Calculated properties

1. non-defect Hf-O bond near the interface of a-Al2O3 covered by a-HfO2, 1.3 Å into the amorphous HfO2 from interface 1, total charge 0, reaction: Hf-O + H2 → Hf-H + H-O: RPBE + transition-state theory with a kT/h prefactor (remark: one path at one site in one model; the bonds that change differ from those named; not checked against measurements) log10 k_r (s⁻¹, ZPE-corrected, T = 125 °C) 5.7, log10 k_r (s⁻¹, ZPE-corrected, T = 400 °C) 8.9
2. oxygen vacancy near the a-Al2O3/a-InGaZn4O7 interface, 6.4 Å into the amorphous InGaZn4O7 from interface 1, total charge +1, reaction: H in the O vacancy → the vacancy + H on a nearby anion: HSE06 + transition-state theory with a kT/h prefactor (remark: one path at one site in one model; the products have a lower arrangement; not checked against measurements) log10 k_r (s⁻¹, ZPE-corrected, T = 125 °C) 0.3, log10 k_r (s⁻¹, ZPE-corrected, T = 400 °C) 5.7
3. oxygen vacancy near the a-Al2O3/a-InGaZnO4 interface, 0.4 Å into the amorphous Al2O3 from interface 2, total charge +1, reaction: H in the O vacancy → the vacancy + H on a nearby anion: r²SCAN + transition-state theory with a kT/h prefactor (remark: one path at one site in one model; the products have a lower arrangement; not checked against measurements) log10 k_r (s⁻¹, ZPE-corrected, T = 125 °C) 8.5, log10 k_r (s⁻¹, ZPE-corrected, T = 400 °C) 10.5
4. N vacancy near the interface of a Si3N4 layer on the polar faces of GaN, 3.9 Å into the GaN from interface 1, the Ga face, (0001), of GaN against Si3N4, total charge +1, reaction: the N vacancy + H2 → 2 H on its cations: HISS + transition-state theory with a kT/h prefactor (remark: one path at one site in one model; not checked against measurements) log10 k_r (s⁻¹, ZPE-corrected, T = 125 °C) -17.6, log10 k_r (s⁻¹, ZPE-corrected, T = 400 °C) -4.9
5. N vacancy near the interface of a Si3N4 layer on the polar faces of Al0.25Ga0.75N, 1.4 Å into the Al0.25Ga0.75N from interface 1, the metal face, (0001), of Al0.25Ga0.75N against Si3N4, total charge +2, reaction: H in the N vacancy → the vacancy + H on a nearby anion: r²SCAN + transition-state theory with a kT/h prefactor (remark: one path at one site in one model; the products have a lower arrangement; not checked against measurements) log10 k_r (s⁻¹, ZPE-corrected, T = 125 °C) 0.7, log10 k_r (s⁻¹, ZPE-corrected, T = 400 °C) 5.9
6. oxygen vacancy near the a-HfO2/a-InGaZn4O7 interface, 2.7 Å into the amorphous InGaZn4O7 from interface 1, total charge 0, reaction: the O vacancy + H2 → 2 H on its cations: r²SCAN + transition-state theory with a kT/h prefactor (remark: one path at one site in one model; may include a change elsewhere in the stack; a lower spin state wasn't relaxed; not checked against measurements) log10 k_r (s⁻¹, ZPE-corrected, T = 125 °C) 0.4, log10 k_r (s⁻¹, ZPE-corrected, T = 400 °C) 5.7
7. V_O defect in the interface region of Si4O5N2 on Si(001), 4.7 Å into the amorphous Si4O5N2 from interface 1, total charge +1, reaction: among the atoms of Si-H-Si, a step that breaks Si-H and forms N-H: HISS + transition-state theory with a kT/h prefactor (remark: one path at one site in one model; a more direct path may be much lower; the products have a lower arrangement; not checked against measurements) log10 k_r (s⁻¹, ZPE-corrected, T = 125 °C) -0.1, log10 k_r (s⁻¹, ZPE-corrected, T = 400 °C) 5.5
8. a Si dangling bond (backed by two C and one N) near the interface of nitrided SiO2 on 4H-SiC(11-20), 0.6 Å into the 4H-SiC from interface 1, total charge 0, reaction: Si• + H2O → Si-OH + H: r²SCAN+rVV10 + transition-state theory with a kT/h prefactor (remark: one path at one site in one model; an end point may not be fully relaxed; more than one step, with one saddle converged; the path dips below its end; not checked against measurements) log10 k_r (s⁻¹, ZPE-corrected, T = 125 °C) 1.8, log10 k_r (s⁻¹, ZPE-corrected, T = 400 °C) 6.6
9. a Si dangling bond (backed by two Si and one O) near the interface of SiO2 on Si0.75Ge0.25(001) strained to Si, 0.7 Å into the Si0.75Ge0.25 from interface 2, total charge 0, reaction: Si-H + H′2 → Si-H′ + HH′: RPBE + transition-state theory with a kT/h prefactor (remark: one path at one site in one model; the products have a lower arrangement; the same calculation in HSE06 missed its lab check) log10 k_r (s⁻¹, ZPE-corrected, T = 125 °C) -3.4, log10 k_r (s⁻¹, ZPE-corrected, T = 400 °C) 3.5
10. O vacancy near the interface of a SiO2 layer on the polar faces of GaN, 1.2 Å into the amorphous SiO2 from interface 1, the Ga face, (0001), of GaN against SiO2, total charge +1, reaction: H in the O vacancy → the vacancy + H on a nearby anion: r²SCAN + transition-state theory with a kT/h prefactor (remark: one path at one site in one model; the products have a lower arrangement; not checked against measurements) log10 k_r (s⁻¹, ZPE-corrected, T = 125 °C) -2.6, log10 k_r (s⁻¹, ZPE-corrected, T = 400 °C) 4.0
11. S vacancy near the interface between amorphous HfO2 and monolayer MoS2, HfO2 on top, 1.5 Å into the monolayer MoS2 from interface 1, total charge 0, reaction: the S vacancy + H2 → 2 H on its cations: HISS + transition-state theory with a kT/h prefactor (remark: one path at one site in one model; a lower spin state wasn't relaxed; not checked against measurements) log10 k_r (s⁻¹, ZPE-corrected, T = 125 °C) 2.7, log10 k_r (s⁻¹, ZPE-corrected, T = 400 °C) 7.1
12. oxygen vacancy near the a-HfO2/a-SiO2 interface, 1.5 Å into the amorphous SiO2 from interface 1, total charge 0, reaction: the O vacancy + H2 → 2 H on its cations: HISS + transition-state theory with a kT/h prefactor (remark: one path at one site in one model; the H2 is bound to the site; not checked against measurements) log10 k_r (s⁻¹, ZPE-corrected, T = 125 °C) 2.0, log10 k_r (s⁻¹, ZPE-corrected, T = 400 °C) 6.7